PBE0-D3(BJ)//ωB97X-D3(BJ) gives the gas-phase insertion SiF4 + SiH2 → SiH2FSiF3 a reaction enthalpy ΔHr (298 K) of -203.5 kJ/mol.
PW6B95-D3(BJ)//ωB97X-D3(BJ) gives the oxidative addition CuI(g) + SiH2Cl2(g) → Cu(SiH2Cl)ClI(g) (remark: the same calculation in ωB97M-V missed its lab check on transition metals' reaction enthalpies; a species has a lower, rearranged form; a species is a high-lying triplet, not what would really form) a reaction enthalpy ΔHr (298 K) of 186.3 kJ/mol.
PW6B95-D3(BJ)//ωB97X-D3(BJ) gives the gas-phase reaction HfCpCl3 + HOSiH2OSiH2OH → Hf(OSiH2OSiH2OH)Cl3 + CpH (second reactant: a molecular model of a pair of neighbouring silanols; surface modeled: silica) (remark: not checked against measurements; the new group bends back onto the metal, which a surface may not allow) a reaction enthalpy ΔHr (298 K) of -28.6 kJ/mol.
r²SCAN-D4//PBE0-D3(BJ) gives the gas-phase reaction ScF3 + H2O → ScF2(OH) + HF (remark: not checked against measurements) a ΔrH(298 K) of 54.8 kJ/mol.
CCSD(T)//PBE0-D3(BJ) predicts that the gas-phase reaction Al(iPr)Cl2 → AlHCl2 + propene (remark: not checked against measurements) has a ΔrH(298 K) of 105.1 kJ/mol.
PBE0-D3(BJ) predicts that the gas-phase reaction Rh(EtCp)(C2H4)2 + H2 → RhH(C2H4)2 + EtCpH (remark: not checked against measurements) has a ΔrH(298 K) of 164.8 kJ/mol and an entropy of reaction, ΔS_rxn (T = 298 K, P = 1 bar) of 83 J/(mol K).
CCSD(T)//PBE0-D3(BJ) gives the gas-phase reaction CrCp2 + HF → CrCpF + CpH (remark: not checked against measurements; a ground state's spin is unsure; the program warned about an electronic state) a ΔrH(298 K) of 29.9 kJ/mol.
r²SCAN-D4//PBE0-D3(BJ) gives the gas-phase reaction (CH3)3CNH2 → CH3C(CH3)NH2 + CH3 a heat of reaction, ΔH, at 298 K of 301.3 kJ/mol.
ωB97M-V//ωB97X-D3(BJ) predicts that the gas-phase reaction between MoOF4 and atomic H yielding MoOF3 and HF by abstraction (remark: this method missed its lab check on transition metals' reaction enthalpies) has a reaction enthalpy ΔHr (298 K) of -146.3 kJ/mol, a free enthalpy of reaction ΔrG at 100 °C and 1 bar of -173.1 kJ/mol, a free enthalpy of reaction ΔrG at 200 °C and 1 bar of -179.6 kJ/mol, a free enthalpy of reaction ΔrG at 300 °C and 1 bar of -185.8 kJ/mol and a free enthalpy of reaction ΔrG at 400 °C and 1 bar of -191.8 kJ/mol.
PBE0-D3(BJ)//ωB97X-D3(BJ) gives the gas-phase protolysis Mo(CH2CHCH2)Cp(CO)2 + CH3OH → Mo(CH3O)Cp(CO)2 + CH3CHCH2 (remark: the same calculation in ωB97M-V missed its lab check on transition metals' reaction enthalpies) a reaction enthalpy ΔHr (298 K) of 59.6 kJ/mol.
r²SCAN-D4//PBE0-D3(BJ) gives the gas-phase reaction WOCl4 → WCl4 + O (remark: not checked against measurements) a heat of reaction, ΔH, at 298 K of 610.4 kJ/mol.
PBE0-D3(BJ) gives the gas-phase reaction NO → N + O (remark: not checked against measurements) a heat of reaction, ΔH, at 298 K of 632.7 kJ/mol and a ΔS_reaction (T = 298 K, P = 1 bar) of 104 J/(mol K).